DFT results

crystal & space group & theory & average net Bader charge per La atom [e] & average net Bader charge per Mn atom [e] & average net Bader charge per Ge atom [e] \\
\hline
Mn2La3Ge7 & Cmmm & r²SCAN & 1.48 & 0.30 & -0.72 \\